DFT results

crystal	symmetry	system	method	remark	result
Ta2HfS2Se4	No. 156	at 2 GPa	r2SCAN+D3(BJ)	-	volume per atom 21.7 Å3/atom
C4H4N8	P21/c	at 2 GPa	HSE06+D3(BJ)	doubtful	direction-averaged hole mass mh (harmonic mean) 3.454 m_0
Cs2PbHgCl6	No. 225	-	PET-MAD-S 1.6+D3(BJ) (machine-learned potential)	-	longitudinal sound velocity vl (polycrystalline) 3.079 km s⁻¹; polycrystalline transverse sound velocity 1.498 km s⁻¹; θD from elastic constants 157.0 K
Hf3S2Te4	No. 156	-	HSE06+D3(BJ)	-	theoretical VBM–CBM gap 0.00 eV
NbSnPtTe6	No. 146	-	hybrid DFT (HSE06)	doubtful: it includes the strain energy of another functional's geometry	formation enthalpy -0.31 eV/atom
Mn2Ir3Ge	No. 164	at 6 GPa	DFT (r2SCAN)	-	DOS within ~0.2 eV of EF 0.291 states/eV per atom; G_Hill 110.6 GPa; Young's modulus (Voigt–Reuss–Hill average) 292.1 GPa; elastic stiffness constant C11 439.6 GPa; elastic stiffness constant C12 208.3 GPa; elastic stiffness constant C13 170.4 GPa
CaRhN	No. 131	-	DFT-LDA	doubtful: it includes the strain energy of another functional's geometry	formation enthalpy -0.80 eV/atom
Mg4Sc5Ni	P4/mmm	-	r2SCAN+rVV10	-	DOS within ~0.2 eV of EF 0.836 states/eV per atom